{"compound": "MnCr2V (100) surface", "space_group": "I4/mmm", "system": "10.0 Å thick film", "method": "DFT (PBEsol)", "surface energy γ [J m-2]": 3.4}
{"compound": "WHf2Si2 (100) surface", "space_group": "P4/mbm", "system": "9.9 Å thick film", "method": "hybrid DFT (HSE06)", "remark": "doubtful: it includes the strain energy of another functional's geometry", "surface energy γ [J m-2]": 2.9}
{"compound": "AuPdSb2 (10-10) surface", "space_group": "P-3m1", "system": "7.4 Å thick film", "method": "hybrid DFT (HSE06)", "remark": "doubtful: it includes the strain energy of another functional's geometry", "surface energy γ [J m-2]": 0.5}
{"compound": "Li2RbSbBr6 (10-10) surface", "space_group": "R-3", "system": "7.9 Å thick film", "method": "DFT (PBEsol)", "surface energy γ [J m-2]": 0.2}